Simulation summary

| compound | space group | case | theory | remark | result |
|---|---|---|---|---|---|
| amorphous SiO2 with 4.1 OH per nm² | - | reaction O-H* + MoO2Cl2 → O-MoO2Cl* + HCl at a full inhibitor layer of (diethylamino)trimethylsilane (bound by SiMe3(NEt2) + H* → SiC3H9* + C4H11N; 2.8 per nm²), 1.45 nm² cell, gas at 10 Pa | transition-state theory on r2SCAN+rVV10 | not checked against measurements; one patch of a glass that a learned potential made; the slab has a lower form; with estimated vibrations | common logarithm of the net per-site reaction rate in s⁻¹ at 250 °C, competition from other reactions ignored -7.8; common logarithm of the net per-site reaction rate in s⁻¹ at 400 °C, competition from other reactions ignored -6.3; common logarithm of the net per-site reaction rate in s⁻¹ at 550 °C, competition from other reactions ignored -5.3 |
| ZnTe | F-43m | Ge substituting for Zn | r2SCAN+rVV10 with HSE06 band edges | a charge may not be stable; spin-orbit coupling matters here, and is left out | transition level (2−/0) above Ev 2.25 eV; transition level (2−/0) below Ec 0.07 eV |
| antipolar orthorhombic (Pbca) ZrO2 with Ge on 6.25% of the cation sites | - | clamped to the polar phase's (111) plane at +1% biaxial strain, in its own lowest orientation, one quasi-random Zr30Ge2O64 cell | DFT-r2SCAN | not checked against measurements | relative energy with respect to the ferroelectric Pca2_1 film 40.4 meV per formula unit |
| reaction Mo(CH2CHCH2)Cp(CO)2* + O* → Mo(CH2CHCH2)Cp(CO)* + CO2* on Mo(321) | - | - | optB88-vdW//rev-vdW-DF2 | the same calculation in rev-vdW-DF2 missed its lab check; the barrier may be far too high, as the path may not begin at the reactant's lowest pose; only an estimate, as no saddle converged | transition-state energy relative to the separately adsorbed reactants 3.46 eV |
| CrTa2B2 | P4/mbm | cell and coordinates from the r²SCAN meta-GGA | DFT-HSE06 | - | a-axis ρ₀λ figure of merit in the constant-mean-free-path approximation 30.0 ×10⁻¹⁶ Ω m²; (ρ₀λ)_c, constant mean free path 33.6 ×10⁻¹⁶ Ω m²; resistivity-mean free path product ρλ in the constant-λ approximation (from the orientationally averaged conductivity) 31.1 ×10⁻¹⁶ Ω m² |
| otherwise H-passivated 4H-SiC(000-1) | - | reaction Cl* → Cl(g) (desorption of a radical) at a surface C atom, neighbouring C site occupied by H, cell area 0.98 nm² | r2SCAN+rVV10 | - | length of the C-Cl bond before it breaks 1.84 Å |
| low-density non-crystalline InGaZnO4 (mass density 5.24 g/cm³) | - | O atom (bonded to 2 In and 1 Ga; 2.68 Å from the defect) at an O vacancy (charge 0; the missing O was bonded to 1 Ga and 3 Zn; nearest metals Ga at 1.6 Å, Zn at 1.7 Å, Zn at 2.5 Å, Zn at 2.6 Å and Zn at 3.7 Å) | DFT-r2SCAN | such values missed their lab check; a learned potential made the glass | ¹⁷O quadrupolar coupling constant C_Q 5.97 MHz; electric-field-gradient (EFG) asymmetry η 0.35 |
| gas-phase dissociative electron attachment e⁻ + TeH(NMe2) → TeH + NMe2⁻ | - | - | PBE0-D3(BJ)//ωB97X-D3(BJ) | not checked against measurements | 0 K thermochemical limit for the reaction 1.19 eV |
| the reaction CH3CH2CH3* → CH3CH2CH2* + H* on Al/Ni-terminated NiAl(110) | - | - | optB88-vdW//rev-vdW-DF2 | not checked against measurements | reaction energy with each species adsorbed separately 0.80 eV |
| the gas-phase dissociation GaCl3(C2H4)⁺ (in loosely held pieces) → GaCl2(C2H4) + Cl⁺ | - | - | ωB97M-V//ωB97X-D3(BJ) | not checked against measurements; DFT may falsely share the charge between the ion's pieces | energy change on dissociation at 0 K 7.21 eV |
| amorphous TiO2 with 4.1 OH per nm² | - | MoO2Br2 adsorbed, 1.46 nm² cell | transition-state theory on ωB97M-V//r2SCAN+rVV10 | not checked against measurements; one patch of a glass that a learned potential made | Arrhenius Ea for molecular desorption at 250 °C 1.26 eV; log10 of the molecular desorption rate constant in s⁻¹ at 150 °C 3.4; log10 of the molecular desorption rate constant in s⁻¹ at 250 °C 6.4; log10 of the molecular desorption rate constant in s⁻¹ at 350 °C 8.3; log10 of the molecular desorption rate constant in s⁻¹ at 450 °C 9.7 |
| interstitial H2 in amorphous Ga-Zn-O (Ga:Zn = 5:1) | - | EF at the CBM, relative to H2 gas | DD-PBE0 | a learned potential made the glass; not checked against measurements | standard deviation in the energy of formation of non-dissociated H2 across sites adjoining voids (net charge 0) 0.12 eV |
| gaseous TaCl5(CO)⁻ | - | doublet, anion of: carbonylpentachlorotantalum | ωB97X-D3(BJ) | - | maximum Cl–Ta–Cl valence angle 180 degrees |
| the gas-phase dissociative ionization e⁻ + NbO(OH)3 → NbO(OH)2⁺ + OH + 2 e⁻ | - | - | ωB97M-V//ωB97X-D3(BJ) | not checked against measurements | 0 K thermochemical limit for the reaction 12.73 eV |
| otherwise H-terminated Si(001)-(2×1) with rebonded SB steps | - | reaction BH3(g) → BH2* + H* (dissociative adsorption) at the two atoms of the upper terrace's last dimer (bare Si and bare Si), A = 4.73 nm² per surface cell | r2SCAN+rVV10 | - | r(B-Si), bond formed, in the product geometry 1.95 Å; r(H-Si), bond formed, in the product geometry 1.50 Å |
| reaction Cu(iPr-amd)* → Cu(CH3CH(CH2)NC(CH3)NCH(CH3)CH3)* + H* on Al-terminated θ-CuAl2(001) precovered with 3.8 CH3 per nm² | - | 1.83 nm² cell, iPr-amd: N,N'-diisopropylacetamidinate | rev-vdW-DF2 | this method missed its lab check on clean surfaces' barriers; the surface itself rearranges; the search may have missed a lower arrangement of the layer | TS energy vs. gas-phase reactant -2.74 eV; ΔΔE_TS (covered − clean, each vs. gas phase) 0.13 eV |
| amorphous ternary oxide containing indium and zinc in a mole ratio of 2 to 1 | - | Zn atom (bonded to 4 O; 1.87 Å from the defect) at an O vacancy (charge +2; the missing O was bonded to 3 In and 1 Zn; nearest metals Zn at 1.9 Å, In at 2.1 Å, In at 2.4 Å, In at 2.9 Å and In at 3.3 Å) | HSE06 on r2SCAN geometries | such values missed their lab check; a learned potential made the glass; includes a lasting rearrangement of the glass | ⁶⁷Zn NMR quadrupolar coupling parameter C_Q -12.0 MHz |
| substitutional B at the Si site 5.0 Å below the Ni/Si-terminated NiSi(010) surface | - | shortest axis b, longest axis c | rev-vdW-DF2 | this method missed its lab check on pure metals | substitutional impurity formation energy (μ_B set by gaseous BH3 minus 3/2 H2, μ_Si by bulk solid Si) 0.13 eV |
| bare Ru(0001) | - | isopropoxodimethylaluminium adsorbed, 1.01 nm² cell | RPBE//r2SCAN+rVV10 | not checked against measurements | adsorption energy for molecular (undissociated) adsorption, negative if favourable -0.12 eV |
| AlN(10-10) with 1 ML of NH2 on Al and 1 ML of H on N (1 ML = one per top-layer atom of that element) | - | surface N atom (bonded to 3 Al, and to Al of the adsorbate; 1.8 Å below the adsorbate-free surface's top heavy atom) beside the adsorbed product of the step N-H* + AlBr3 → N-AlBr2* + HBr, surface concentration Γ = 1.08 nm⁻² | r2SCAN ΔSCF on r2SCAN+rVV10 geometries | its lab check passed, but had no case like this; the product may have lower forms | BE(N 1s) relative to E_vac of the surface prior to adsorption (single-line experimental calibration) 400.76 eV; N 1s chemical shift referenced to the substrate's own N 1s line -0.11 eV; initial-state contribution to the substrate-referenced nitrogen 1s binding-energy shift -0.22 eV; final-state (screening) contribution to the N 1s binding energy shift from the substrate line 0.11 eV |
| β-Si3N4(0001) (NH2: 6.0 nm⁻², NH: 6.0 nm⁻²) | - | etch step (*N)2(*NH)SiCl + H2O(g) → (*N)2SiCl(OH)···*NH2 (H2O adding across the Si-N back bond (to *NH)), simulation cell of 1.50 nm² | rev-vdW-DF2//r2SCAN+rVV10 | not checked against measurements; other bonds change too; the product isn't quite the equation's | E(product) − E(separated reactants) -0.99 eV |
| H adsorbed on clean Rh(111), coverage 8.0 nm⁻² | - | removal of one surface atom as Rh(g), surface area of 0.75 nm² per cell | rev-vdW-DF2//r2SCAN+rVV10 | not checked against measurements; an upper bound; its electronic state is in doubt; r2SCAN+rVV10's magnetism here may be an artefact | E_rem, lowest value among the sites found, any ligands sourced from the surface 7.30 eV |
| sapphire (Al2O3) | - | pair made of C substituting for O and Ca substituting for Al, C1 geometry, q = +1 | DFT-r2SCAN | - | average distance between the defect C and its 2 neighbouring O atoms in a supercell of 80 lattice sites sampled at a single k-point 1.533 Å; net spin magnetic moment 0 Bohr magnetons |
| aqueous cleavage of the B-O bond of [B(OH)2F-OSiH3]⁻ (a cluster model of borosilicate glass) by H3PO4 | - | reactants plus 3 explicit H2O, etchant conc. 1 M, dissociative mechanism | r2SCAN-D4/SMD//B3LYP-D4 | this method missed its lab check; the change with temperature is unreliable | log10 of the pseudo-first-order Eyring rate constant per bond in s⁻¹ at 80 °C and 1 mol/L etchant 7.8; log10 of the pseudo-first-order Eyring rate constant per bond in s⁻¹ at 160 °C and 1 mol/L etchant 7.0 |
| Pca2_1 ZrO2 (001) slab in vacuum (12 cation layers) | - | P along c, 1 F⁻ adsorbed on the P+ surface and 1 F substituting for O on the P− surface per 27 Å² | one-shot HSE06 on r2SCAN+rVV10 orbitals and geometries | not checked against measurements; the k-mesh can miss a band edge | electron affinity χ of the positively poled surface, referenced to the bulk conduction band minimum 1.87 eV; depth of the bulk conduction band minimum below the vacuum level of the negative polar face 2.51 eV |
| clean TiSi2(001) with the C54 structure | - | reaction Hf(OtBu)4 → Hf(OtBu)3* + OtBu* (Hf(OtBu)4 = tetrakis(tert-butoxo)hafnium), A = 1.57 nm² per cell | r2SCAN+rVV10 | not checked against measurements; the slab has a lower form | reaction energy to the adsorbed products relative to the separated reactants (annealed surface) -3.45 eV |
| interstitial oxygen in amorphous indium zinc oxide (In:Zn = 5:1) | - | at a site where it rests at charge 0 as a peroxide ion, with O bonded to In at 2.19 Å, In at 2.26 Å, In at 2.37 Å, and O bonded to In at 2.18 Å, Zn at 2.20 Å, In at 2.23 Å | DFT-HSE06 | a learned potential made the glass; not checked against measurements, and a related check on crystals missed; one site in one model | transition level (2−/0) above Ev 1.38 eV |
| elementary step Ti(HCl)(NH)Cl3* → Ti(NH)Cl3* + HCl* on TiN(100) with mixed N/Ti termination | - | - | RPBE//rev-vdW-DF2 | freeing the products takes more than this barrier; only an estimate, as no saddle converged; a reactant or product has no intact minimum; the top lies below the separated reactants or products | activation barrier relative to the adsorbed reactant -0.06 eV |
| Al | Fm-3m | freestanding 1.47-nm-diameter nanowire oriented along the [110] direction, 30 atoms/cell | RPBE on rescaled r2SCAN geometries | not checked against measurements | energy ΔE above the bulk crystalline phase (T = 0 K) 0.237 eV/atom; effective surface energy γ_eff at 0 K (excess energy per nominal area) 0.85 J/m2 |
| amorphous In-Ga-Zn oxide (In:Ga:Zn = 2:1:1) | - | In atom (neighbours O at 2.04, 2.07, 2.07 and 2.12 Å; nearest metal Zn at 3.23 Å; 2.21 Å from the defect) at an O vacancy (charge +2; the missing O was bonded to 3 In and 1 Zn; nearest metals In at 2.2 Å, In at 2.6 Å, Zn at 2.7 Å, In at 2.7 Å and In at 3.3 Å) | LAK on r2SCAN geometries | such values missed their lab check, which had only other elements; a learned potential made the glass; includes a lasting rearrangement of the glass | ¹¹⁵In C_Q 294 MHz; electric-field-gradient (EFG) asymmetry η 0.26 |
| BN | F-43m | interstitial Ti, in the growth that favours it most, with chemical potentials relative to the elements of -1.97 eV for Ti | r2SCAN with HSE06 band edges | a lower state may be missing; not converged with the cell's size; not checked against measurements | ΔEf(q = 0) with the Fermi energy at the VBM 17.88 eV; ΔEf(q = -1) with the Fermi energy at the VBM 23.21 eV |
| ZB GaAs | - | Cl substituting for As, charge +1, spin 1/2, about C3v symmetry, nucleus: As with 4 Ga at 2.44 to 2.45 Å, 10.19 Å from the atom with the most spin, mean of 3 alike | DFT-HSE06 | this charge is never the stable one; the isotropic part lacks core polarization; in a test radical the isotropic part was over 25% off the all-electron value | ⁷⁵As hyperfine principal component A1 (ordered by increasing magnitude) 11.6 MHz; ⁷⁵As A-tensor principal value (second largest in magnitude) 11.9 MHz; ⁷⁵As A-tensor principal value A3 (ordered by increasing magnitude) 12.5 MHz |